DFT results

compound, system, method, remark, quadrupole coupling C_Q of ¹¹⁵In [MHz]
InGaZnO4 in the amorphous phase, "In atom (bonded to 5 O at 2.04 to 2.33 Å), defect-free, quenched sample 6", HSE06 on r2SCAN geometries, "such values missed their lab check, which had only other elements; a learned potential made the glass", 314